Computed values

PBE+rVV10L predicts that Pt<sub>3</sub>Se<sub>4</sub>Te<sub>2</sub> (space group C2/m, no. 12) (external pressure of 1.5 GPa) (remark: doubtful) has a mean density of states in a window of roughly ±0.2 eV centred on E<sub>F</sub> of 0.310 states/eV per atom.

DFT (PBEsol) gives Li3ZnSn (space group R3m) (+2.4% uniaxial strain along [0001]) a mean density of states in a window of roughly ±0.2 eV centred on E<sub>F</sub> of 0.216 states/eV per atom.

PBE+D3(BJ) gives ordered Zr<sub>0.5</sub>Ti<sub>0.5</sub>Se<sub>2</sub> (space group P2/m, no. 10) ((100) in-plane biaxial strain of +1.5%) (remark: doubtful) a mean density of states in a window of roughly ±0.2 eV centred on E<sub>F</sub> of 0.196 states/eV per atom.

WC predicts that VNbCN (space group P-6m2, no. 187) has a mean density of states in a window of roughly ±0.2 eV centred on E<sub>F</sub> of 0.536 states/eV per atom and an average electron speed at the Fermi level of 4.507 10⁵ m/s.

DFT (PBE) gives HgPbBi<sub>2</sub> (space group P4/mmm, no. 123) a mean density of states in a window of roughly ±0.2 eV centred on E<sub>F</sub> of 0.528 states/eV per atom and an average electron speed at the Fermi level of 9.775 10⁵ m/s.

DFT (PBE) predicts that CeOTe (space group P3m1) (-0.8% biaxial strain in the (11-20) plane) (remark: doubtful) has a mean density of states in a window of roughly ±0.2 eV centred on E<sub>F</sub> of 0.728 states/eV per atom and a near-E<sub>F</sub> spin polarization of 28.74 %.

SCAN gives MnFe<sub>2</sub>Co (space group Pmmm, no. 47) (-2.25% uniaxial strain parallel to [100]) a mean density of states in a window of roughly ±0.2 eV centred on E<sub>F</sub> of 0.956 states/eV per atom, an average electron speed at the Fermi level of 2.878 10⁵ m/s, a near-E<sub>F</sub> spin polarization of 21.58 % and a largest on-site spin moment of 2.737 μ_B.

r2SCAN+rVV10 gives In3Te2S (space group I4/mmm) (at 3 GPa) a mean density of states in a window of roughly ±0.2 eV centred on E<sub>F</sub> of 0.385 states/eV per atom.

DFT (PBEsol) gives PtReSe<sub>4</sub> (space group P2/m, no. 10) a mean density of states in a window of roughly ±0.2 eV centred on E<sub>F</sub> of 0.597 states/eV per atom.

revPBE predicts that HgBiO<sub>2</sub> (space group P4mm, no. 99) has a mean density of states in a window of roughly ±0.2 eV centred on E<sub>F</sub> of 0.960 states/eV per atom and an average electron speed at the Fermi level of 1.505 10⁵ m/s.

DFT (PBEsol) predicts that Co3SeSn2Te (space group R3m) (-1.5% biaxial strain in the (10-10) plane) has a mean density of states in a window of roughly ±0.2 eV centred on E<sub>F</sub> of 0.636 states/eV per atom, a near-E<sub>F</sub> spin polarization of 13.76 %, a largest on-site spin moment of 0.239 μ_B, a strain energy E<sub>s</sub> of 4.708 meV per atom and a mean in-plane normal stress in the tension-positive convention of -3.053 GPa.

rSCAN gives SrSi<sub>2</sub> (space group P-3m1, no. 164) (with the lattice vectors of CaSi<sub>2</sub>) a mean density of states in a window of roughly ±0.2 eV centred on E<sub>F</sub> of 0.197 states/eV per atom and an average electron speed at the Fermi level of 6.527 10⁵ m/s.

DFT (PBEsol) predicts that W (space group Im-3m, no. 229) has a mean density of states in a window of roughly ±0.2 eV centred on E<sub>F</sub> of 0.450 states/eV per atom, an average electron speed at the Fermi level of 8.246 10⁵ m/s, a G<sub>H</sub> of 157.0 GPa, a Hill-averaged Young's modulus of 405.9 GPa, an elastic stiffness c11 of 548.1 GPa and an elastic stiffness c12 of 215.3 GPa. Measurements on it find a shear modulus of 150 GPa, a Young's modulus of 400 GPa (bcc), a C11 of 501 GPa (cubic, single crystal, 293 K) and a C12 of 204.37 GPa (cubic, single crystal, 297 K).

DFT (PBEsol) gives a 2D sheet of MoSnS<sub>2</sub>Se<sub>2</sub> a mean density of states in a window of roughly ±0.2 eV centred on E<sub>F</sub> of 0.352 states/eV per atom.

DFT (PBEsol) predicts that Sc<sub>2</sub>Nb<sub>2</sub>AuCu (space group Cm, no. 8) ((001) in-plane biaxial strain of +1.5%) (remark: doubtful: the average over energy may be far from the value at the Fermi level itself, and can even change the other way) has a mean density of states in a window of roughly ±0.2 eV centred on E<sub>F</sub> of 0.662 states/eV per atom.

rVV10 gives Ge<sub>2</sub>C<sub>3</sub> (space group R-3m, no. 166) a mean density of states in a window of roughly ±0.2 eV centred on E<sub>F</sub> of 0.160 states/eV per atom.

DFT (PBEsol) gives TaW2N3 (space group P-6m2) (-2% biaxial strain in the (0001) plane) a mean density of states in a window of roughly ±0.2 eV centred on E<sub>F</sub> of 0.410 states/eV per atom.

BLYP predicts that Ir<sub>2</sub>PtNiSi<sub>4</sub> (space group Pm, no. 6) ((100) in-plane biaxial strain of -0.8%) has a mean density of states in a window of roughly ±0.2 eV centred on E<sub>F</sub> of 0.237 states/eV per atom.

DFT (PBE) gives LuOs<sub>3</sub>B<sub>2</sub> (space group P6/mmm, no. 191) a mean density of states in a window of roughly ±0.2 eV centred on E<sub>F</sub> of 0.528 states/eV per atom.

DFT (r2SCAN) gives In2CeAs2 (space group P-3m1) (on the lattice of Li2CeAs2) a mean density of states in a window of roughly ±0.2 eV centred on E<sub>F</sub> of 0.936 states/eV per atom.

DFT (PBEsol) gives Fe<sub>2</sub>Co<sub>3</sub>Ni<sub>3</sub> (space group Pmmm, no. 47) ((001) in-plane biaxial strain of +3%) a mean density of states in a window of roughly ±0.2 eV centred on E<sub>F</sub> of 0.854 states/eV per atom, a near-E<sub>F</sub> spin polarization of -57.53 %, a largest on-site spin moment of 2.651 μ_B and a mean in-plane normal stress in the tension-positive convention of 5.705 GPa.

DFT (LDA) gives KIn2CSb (space group P4mm) (-1.5% biaxial strain in the (001) plane) (remark: doubtful) a mean density of states in a window of roughly ±0.2 eV centred on E<sub>F</sub> of 0.330 states/eV per atom.

DFT (PBE) gives PbCdS<sub>2</sub> (space group P4/mmm, no. 123) (with the lattice vectors of PbCdSe<sub>2</sub>) a mean density of states in a window of roughly ±0.2 eV centred on E<sub>F</sub> of 0.128 states/eV per atom.

DFT (PBE) gives Ru<sub>3</sub>HgC (space group Pm-3m, no. 221) (-2% uniaxial strain parallel to [110]) a mean density of states in a window of roughly ±0.2 eV centred on E<sub>F</sub> of 1.282 states/eV per atom, a strain energy E<sub>s</sub> of 4.299 meV per atom and a uniaxial stress (tension positive) of -5.266 GPa.

DFT (PBEsol) gives BaTi<sub>2</sub>Sb<sub>2</sub>S (space group P4/mmm, no. 123) (-0.8% uniaxial strain parallel to [001]) a mean density of states in a window of roughly ±0.2 eV centred on E<sub>F</sub> of 0.908 states/eV per atom, a near-E<sub>F</sub> spin polarization of 23.24 %, a largest on-site spin moment of 0.522 μ_B, a strain energy E<sub>s</sub> of 0.309 meV per atom and a uniaxial stress (tension positive) of -0.639 GPa.

rSCAN predicts that ScNbO<sub>2</sub> (space group R-3m, no. 166) has a mean density of states in a window of roughly ±0.2 eV centred on E<sub>F</sub> of 0.337 states/eV per atom and an average electron speed at the Fermi level of 5.901 10⁵ m/s.

DFT (LDA) predicts that Sr<sub>2</sub>FeVO<sub>6</sub> (space group P4/mmm, no. 123) has a mean density of states in a window of roughly ±0.2 eV centred on E<sub>F</sub> of 0.268 states/eV per atom, a near-E<sub>F</sub> spin polarization of -31.74 % and a largest on-site spin moment of 2.434 μ_B.

vdW-DF-C09 predicts that C49-TiSi<sub>2</sub> ((010) in-plane biaxial strain of +1.5%) has a mean density of states in a window of roughly ±0.2 eV centred on E<sub>F</sub> of 0.279 states/eV per atom.

PW91 gives ordered Ta<sub>0.5</sub>Nb<sub>0.5</sub>C (space group R-3m, no. 166) (ε = +2.25% along [0001], all other strain components zero) a mean density of states in a window of roughly ±0.2 eV centred on E<sub>F</sub> of 0.345 states/eV per atom and an average electron speed at the Fermi level of 7.364 10⁵ m/s.

DFT (PBE) gives MnFeCo<sub>6</sub> (space group Fm-3m, no. 225) (with the lattice vectors of MnFePd<sub>6</sub>) a mean density of states in a window of roughly ±0.2 eV centred on E<sub>F</sub> of 1.489 states/eV per atom, a near-E<sub>F</sub> spin polarization of -75.81 % and a largest on-site spin moment of 3.559 μ_B.

DFT (PBE) gives Mn<sub>3</sub>Co<sub>2</sub>Ni (space group Cmmm, no. 65) a mean density of states in a window of roughly ±0.2 eV centred on E<sub>F</sub> of 0.763 states/eV per atom, a near-E<sub>F</sub> spin polarization of 62.95 % and a largest on-site spin moment of 3.089 μ_B.

WC predicts that InGaBi2 (space group P4/mmm) (+3% biaxial strain in the (001) plane) has a mean density of states in a window of roughly ±0.2 eV centred on E<sub>F</sub> of 0.552 states/eV per atom and an average electron speed at the Fermi level of 9.074 10⁵ m/s.